DFT-PBEsol run on Zn2Cd2S3Se (space group P4/mmm, No. 123) finished: energy of formation = -0.5 eV per atom